First-principles data

1. Ti₄Al₂CN [P3̄m1], -1% uniaxial strain along [1-100]: PET-OMAD-S (machine-learned potential) strain-induced change in total energy 0.961 meV atom⁻¹, uniaxial stress (tension positive) -2.344 GPa